{"formula": "the reaction RuO(EtCp)* → Ru(EtCp)* + O* on Ru(10-11)", "xc": "RPBE//rev-vdW-DF2", "remark": "this method puts whole depositions too far uphill", "energy of reaction with all species adsorbed separately [eV]": -0.54}
{"formula": "clean (110) surface of tungsten", "case": "reaction Hf(NMe2)4 → C8H23HfN4* + H* (by C-H scission; Hf(NMe2)4 = tetrakis(dimethylamido)hafnium) at a full inhibitor layer of 1,3-diisopropylimidazol-2-ylidene (bound by IiPr → C9H15N2* + ½ H2; 1.3 per nm²), less one molecule per cell,, 1.48 nm² cell", "xc": "rev-vdW-DF2//r2SCAN+rVV10", "remark": "not checked against measurements; its electronic state is in doubt", "ΔEr for forming the adsorbed products from the non-interacting reactants [eV]": -3.12}
{"formula": "otherwise hydrogen-terminated Si(001)-2×1 surface", "case": "reaction B(CH3)3(g) → B(CH3)2* + CH3* (dissociative adsorption) at the two atoms of one dimer (bare Si and bare Si), 2.36 nm² cell", "xc": "transition-state theory on rev-vdW-DF2//r2SCAN+rVV10", "remark": "r2SCAN+rVV10 missed its lab check on barriers", "log_10 r for barrier crossing from the gas phase (r in s⁻¹ per unoccupied site, p = 1 Torr, T = 400 °C)": 2.1, "log_10 r for barrier crossing from the gas phase (r in s⁻¹ per unoccupied site, p = 1 Torr, T = 600 °C)": 1.7, "log_10 r for barrier crossing from the gas phase (r in s⁻¹ per unoccupied site, p = 1 Torr, T = 800 °C)": 1.4, "log_10 r for barrier crossing from the gas phase (r in s⁻¹ per unoccupied site, p = 1 Torr, T = 1000 °C)": 1.3, "common logarithm of the rate coefficient in s⁻¹ for reaction from the adsorbed state at T = 400 °C": 11.1, "common logarithm of the rate coefficient in s⁻¹ for reaction from the adsorbed state at T = 600 °C": 11.2}
{"formula": "free pair of neutral lithium and molybdenum atoms", "case": "lowest electronic state found, head-on collision, by centre-of-mass energy", "xc": "scalar-relativistic PBE0", "remark": "not checked against measurements", "apsis of the collision at 1000 eV [angstrom]": 0.3164, "apsis of the collision at 3000 eV [angstrom]": 0.1823}
{"formula": "sub-stoichiometric tetragonal ZrO₂ (P42/nmc) with 3.12% uncompensated vacancies on O sites", "case": "stress-free, Zr32O62 cell", "xc": "r2SCAN+rVV10", "average Z*_Born(Zr) [e]": 5.36, "average Z*_Born(O) [e]": -2.77}
{"formula": "zinc blende Si₀.₅Ge₀.₅", "case": "boron interstitial (Bᵢ), an ordered alloy, charge 0, spin 1/2, about Cs symmetry, nucleus: Si with 4 Ge at 2.32 to 2.41 Å, 2.32 Å from the atom with the most spin, mean of 2 alike", "xc": "r2SCAN on HSE06 geometries", "remark": "this charge is never the stable one; the isotropic part lacks core polarization", "²⁹Si isotropic hyperfine coupling constant [MHz]": -22.8, "axial component b of the ²⁹Si hyperfine tensor (A∥ = a + 2b) [MHz]": -1.68}
{"formula": "Mn on a Sc site at the Σ3 (112)[1-10] symmetric tilt grain boundary of L1_2-ordered Al₃Sc", "case": "one solute atom per 1.64 nm²", "xc": "r²SCAN", "remark": "not checked against measurements; the host has moments that may be an artifact; the cut leaves faces that lie above the crystal's plain ones", "Rice-Wang change in work of separation per solute atom, solute left in its as-cleaved position (negative if embrittling) [eV]": -0.02, "change in work of separation per unit area (solute left in its as-cleaved position) [J/m2]": 0.00, "surface segregation energy from a substitutional site in bulk Al₃Sc, solute left at its as-cleaved site (negative if bound) [eV]": -0.86}
{"formula": "TaSi2", "sg": "P6222", "case": "Ti on Ta's site", "xc": "PBEsol + defect scattering theory", "remark": "not checked against measurements", "average residual resistivity per at.% over crystal directions, dilute limit [μΩ cm per at.%]": 6.17}
{"formula": "gaseous InMe(OH)", "case": "name: hydroxo(methyl)indium", "xc": "binary-encounter-Bethe (BEB) theory on Hartree-Fock orbitals with an ωB97M-V threshold", "remark": "not checked against measurements", "total ionisation cross section σ_ion for 8 eV electrons [Å²]": 0.0536, "total ionisation cross section σ_ion for 10 eV electrons [Å²]": 0.355, "total ionisation cross section σ_ion for 12 eV electrons [Å²]": 0.726, "total ionisation cross section σ_ion for 15 eV electrons [Å²]": 1.59, "total ionisation cross section σ_ion for 20 eV electrons [Å²]": 3.45, "total ionisation cross section σ_ion for 30 eV electrons [Å²]": 5.95}
{"formula": "aqueous conversion of [Ni(C4H4O6)(H2O)5] (octahedral, triplet, ligand bound by 1 carboxyl O, protonated at alcohol O ×2) to [Ni(C4H4O6)(H2O)4] (octahedral, triplet, ligand bound by 2 carboxyl O, protonated at alcohol O ×2)", "case": "balanced by liquid water; ligand, in any protonation state: L-tartrate", "xc": "ωB97M-V/SMD//B3LYP-D4 with no outer waters", "remark": "not checked against measurements", "ΔG°(25 °C) [kJ/mol]": 6.2}
{"formula": "amorphous In-Ga oxide (In:Ga = 1:1)", "case": "O atom (bonded to 1 In and 2 Ga; 2.81 Å from the defect) at an O vacancy (charge +2; the missing O was bonded to 2 In and 1 Ga; nearest metals In at 2.1 Å, In at 2.4 Å, Ga at 2.6 Å, Ga at 3.6 Å and In at 3.7 Å)", "xc": "r²SCAN", "remark": "such values missed their lab check; a learned potential made the glass; includes a lasting rearrangement of the glass", "¹⁷O quadrupole coupling constant (C_Q) [MHz]": 6.39, "asymmetry parameter η of the electric field gradient tensor": 0.39}
{"formula": "amorphous multicomponent oxide with In, Ga and Zn cations in a mole ratio of 5:1:3", "case": "In atom (bonded to 6 O at 2.12 to 2.21 Å), defect-free, quenched sample 1", "xc": "r²SCAN", "remark": "such values missed their lab check, which had only other elements; a learned potential made the glass", "C_Q(¹¹⁵In) [MHz]": -168, "asymmetry parameter η of the electric field gradient tensor": 0.49}
{"formula": "polar orthorhombic (Pca21) HfO2 with Ba on 6.25% of the cation sites and compensating vacancies on 3.12% of the O sites", "case": "(001) film at +2% biaxial strain, one quasi-random Hf30Ba2O62 cell, single domain, axis 1 the long one and 3 along the polarization as counted from fluorite", "xc": "LDA", "remark": "not checked against measurements", "elastic tensor component C11 [GPa]": 289, "elastic tensor component C22 [GPa]": 321, "elastic tensor component C33 [GPa]": 318, "elastic tensor component C23 [GPa]": 97, "elastic tensor component C13 [GPa]": 86, "elastic tensor component C12 [GPa]": 87}
{"formula": "pristine NiAl(110)", "case": "C atom (bonded to 3 H and Al) of intact adsorbed AlMeCl2, coverage 1.08 per nm²", "xc": "r2SCAN ΔSCF on r2SCAN+rVV10 geometries", "remark": "its lab check passed, but had no case like this", "binding energy of the C 1s photoemission line (zero at the Fermi level, calibrated using one measured line) [eV]": 283.06}
{"formula": "an isolated pair of neutral In and Hg atoms", "case": "lowest electronic state found, relative to the separate atoms", "xc": "scalar-relativistic r2SCAN", "remark": "not checked against measurements", "two-body interaction energy at 0.4 Å separation [eV]": 8563.3, "two-body interaction energy at 0.45 Å separation [eV]": 5977.6, "two-body interaction energy at 0.5 Å separation [eV]": 4318.8, "two-body interaction energy at 0.6 Å separation [eV]": 2418.1, "two-body interaction energy at 0.7 Å separation [eV]": 1400.0, "two-body interaction energy at 0.8 Å separation [eV]": 833.2}
{"formula": "the aqueous oxidation of the Si-Ge bond of Si(GeH3)2F-GeH3 (a cluster model of SiGe) by H2O2", "case": "3 further explicit waters, etchant at 1 mol/L, multistep oxidation", "xc": "PBE0-D3(BJ)/SMD//B3LYP-D4", "remark": "this method missed its lab check; the change with temperature is unreliable; ωB97M-V's barriers for Ge and SiGe are far above those from measured etch rates", "base-10 logarithm of the per-bond Eyring rate in s⁻¹ at 80 °C and an etchant concentration of 1 mol L⁻¹": -1.1}